DFT results

We ran DFT (PBEsol) on K2PbSSe (space group P21/m) (remark: without LO-TO splitting) and found that its highest zone-center phonon is 287 cm⁻¹.
When NbCoNiAl (space group F-43m) is calculated with DFT (PBEsol) (remark: without LO-TO splitting), the highest zone-center phonon is 312 cm⁻¹.
We ran SevenNet-l3i5 (machine-learned potential) on Ti5WCo4 (space group P4/mmm) (remark: without LO-TO splitting) and found that its highest zone-center phonon is 244 cm⁻¹.
When FeCo4Ni7 (space group P-1) is calculated with MEAM (force field) (remark: without LO-TO splitting), the highest zone-center phonon is 305 cm⁻¹.